DFT results

formula; space group; case; functional; result
Y₂Sc₂Hg₂O; I4/mmm; -; r2SCAN; mean atomic volume 21.2 Å³ per atom
Na3LaO3; R-3; -; HSE06; mean atomic volume 15.7 Å³ per atom
La₅Bi₄Se; Immm; -; r2SCAN; bulk modulus B 54 GPa
Zn4TeSe2S; I-42m; -; r2SCAN+rVV10; mean atomic volume 22.9 Å³ per atom
Sc₂WC₂; C2/c; -; r2SCAN with the coupling to phonons; electronic heat capacity coefficient γ_el (r2SCAN functional) 6.14 mJ/(mol K²)
Fe₃Ir₈; C2/m; (312̄) surface plane; r2SCAN; γ_surf 2.34 J/m2
Cu₃SnP₇; P2₁/m; -; r2SCAN; "crystal density 4.50 g/cc; energy above the convex hull of competing phases 19 meV atom⁻¹; E_coh per atom 3.67 eV/atom"
PtAg; P-6m2; -; r2SCAN+rVV10; magnetization M 0.00 Bohr magnetons per atom
BaAu₂P₄; Fddd; -; r2SCAN; bulk modulus B 46 GPa
HgPt₂Te₃; P3̄m1; (0001) surface plane; r2SCAN+rVV10; ionization potential 4.94 eV
HfZr₅N₃; Cmmm; -; r2SCAN+rVV10; ΔH_f -1.43 eV/atom
dolomite-type CaSn(BO₃)₂; -; -; r2SCAN; ion-clamped dielectric constant (r²SCAN) 3.09